DFT results

rutile TiO<sub>2</sub> in #136, osmium on the titanium site, charge +3, spin 1/2, about D2h symmetry, nucleus: Os with 6 O at 1.84 to 1.88 Å, part of the defect and with the most spin by PBEsol on HSE06 geometries (remark: transition-metal guests' couplings missed their lab check; much of the isotropic part may be the PAW potential's error; the PAW potential made test molecules' isotropic parts too large; the orbital term is left out, and may be large; the isotropic part lacks core polarization) → isotropic hyperfine parameter a of ¹⁸⁹Os -199 MHz
Ru2Al3 in I4/mmm, W migration by the vacancy mechanism, on Ru's site, paired with a vacancy of Ru by optB86b-vdW on r²SCAN geometries (remark: not checked against measurements) → solute–vacancy binding energy (positive = attractive) 0.26 eV